Computed values

HSE06+D3(BJ) predicts that C2N2Se3 (Pnma) (at 2 GPa) has a theoretical lowest direct bandgap of 2.831 eV.
r2SCAN gives Rb2CdPb (Cmcm) (remark: doubtful: the gap is so narrow that the bands may be inverted) a hole effective mass (harmonic mean over directions) of 0.846 m0.